| Formula | Symmetry | Functional | Remark | Spin magnetisation [T] | lab value |
|---|---|---|---|---|---|
| full-Heusler Rh2MnSb | Fm-3m | r2SCAN+SOC | - | 1.05 | - |
| fcc Fe23B6 | - | r2SCAN+SOC | - | 2.22 | saturation magnetisation = 1.7 T (298 K) |
| WSrF6 | R-3, #148 | r2SCAN+SOC | may be wrong, to judge by measurements | 0.17 | - |
| AlMn4Ti5 | P4/mmm, #123 | r2SCAN+SOC | - | 0.19 | - |
| Ga2Co6Zr3 | Im-3m, #229 | r2SCAN+SOC | - | 0.55 | - |
| Ni4MnZr | F-43m, #216 | r2SCAN+SOC | - | 0.78 | - |
| Ni12Fe3Si | P4/mmm, #123 | r2SCAN+SOC | - | 1.14 | - |
| Fe4Pd5Ag | P4/mmm | r2SCAN+SOC | - | 1.17 | - |
| YFeAl | Amm2 | r2SCAN+SOC | - | 0.14 | YFeAl (MgZn2 type, P63/mmc): saturation moment per atom = 0.033 μB |
| Al3Fe2Y | Cmcm, #63 | r2SCAN+SOC | - | 0.43 | - |
| GaFeMnTa | F-43m, #216 | r2SCAN+SOC | - | 1.01 | - |
| VMgCs2F6 | Fm-3m, #225 | r2SCAN+SOC | - | 0.23 | - |
| thiospinel Ti2CuS4 | Fd-3m, #227 | r2SCAN+SOC | - | 0.07 | - |
| InMnAu2 | Fm-3m, #225 | r2SCAN+SOC | - | 0.70 | - |
| Cr4GaCuTe8 | F-43m, #216 | r2SCAN+SOC | - | 0.38 | - |
| FeTi5Sb2 | I4/mcm, #140 | r2SCAN+SOC | - | 0.20 | - |
| GdLiCs2I6 | Fm-3m, #225 | r2SCAN+SOC | - | 0.19 | - |
| PtFe3 | Fm-3m, #225 | r2SCAN+SOC | - | 2.10 | PtFe3 (Cu3Au type, Pm-3m): saturation moment per atom = 2.24 μB (0 K, ordered state) |
| InFe4Hf | F-43m, #216 | r2SCAN+SOC | - | 1.19 | - |
| GdAl3(BO3)4 | R32 | r2SCAN+SOC | - | 0.45 | - |
| PdCo4Ta | F-43m, #216 | r2SCAN+SOC | - | 0.98 | - |
| ZnFe2Cr | Cmmm, #65 | r2SCAN+SOC | - | 1.10 | - |
| Fe2Mn2Cr2GeSi | P-4m2, #115 | r2SCAN+SOC | - | 0.60 | - |
| Fe3Al4 | I4/mmm | r2SCAN+SOC | - | 0.54 | - |